First-principles data

At the r2SCAN+U level, Li3BiMnO6 in #5 shows an electron density of states mass of 1.4 m_e, an effective density of conduction states at 300 K of 4.4e+19 per cm³, a distance to the next conduction band of its spin of 0.30 eV, a hole mass of 6.0 m_e, a hole density of states mass of 11 m_e and an effective density of valence states at 300 K of 9.4e+20 per cm³. According to r2SCAN+rVV10, Tl2HgCl3F in #71 has an electron density of states mass of 0.56 m_e, an effective density of conduction states at 300 K of 1.1e+19 per cm³, a distance to the next conduction band of 2.82 eV, a hole mass of 0.64 m_e, a hole density of states mass of 1.7 m_e and an effective density of valence states at 300 K of 5.5e+19 per cm³. According to r2SCAN+rVV10, LiTlTcBr6 in #163 has an electron density of states mass of 6.1 m_e, an effective density of conduction states at 300 K of 3.8e+20 per cm³, a distance to the next conduction band of its spin of 0.00 eV, a hole mass of 0.67 m_e, a hole density of states mass of 0.61 m_e and an effective density of valence states at 300 K of 1.2e+19 per cm³. At the r2SCAN+U level, Sm2MnTiO6 in #14 shows an electron density of states mass of 2.4 m_e, an effective density of conduction states at 300 K of 9.1e+19 per cm³, a distance to the next conduction band of its spin of 0.08 eV, a hole mass of 3.5 m_e, a hole density of states mass of 9.0 m_e and an effective density of valence states at 300 K of 6.8e+20 per cm³. At the r2SCAN level, CsAcPtO3 in #12 shows an electron density of states mass of 1.8 m_e, an effective density of conduction states at 300 K of 5.9e+19 per cm³, a distance to the next conduction band of 0.11 eV, a hole mass of 2.6 m_e, a hole density of states mass of 6.2 m_e and an effective density of valence states at 300 K of 3.9e+20 per cm³. At the r2SCAN level, RbLiSO4 in P21/c shows an electron density of states mass of 0.58 m_e, an effective density of conduction states at 300 K of 1.1e+19 per cm³, a distance to the next conduction band of 0.26 eV, a hole mass of 44 m_e, a hole density of states mass of 23 m_e and an effective density of valence states at 300 K of 2.8e+21 per cm³. According to r2SCAN+U, ZnMnF6 in R-3 has an electron density of states mass of 4.1 m_e, an effective density of conduction states at 300 K of 2.1e+20 per cm³, a distance to the next conduction band of its spin of 0.41 eV, a distance to the conduction bottom of the other spin of 0.97 eV, a hole mass of 11 m_e and a hole density of states mass of 12 m_e. At the r2SCAN+rVV10 level, C10H14O5 in #2 shows an electron density of states mass of 14 m_e, an effective density of conduction states at 300 K of 1.4e+21 per cm³, a distance to the next conduction band of 0.05 eV, a hole mass of 12 m_e, a hole density of states mass of 8.9 m_e and an effective density of valence states at 300 K of 6.7e+20 per cm³.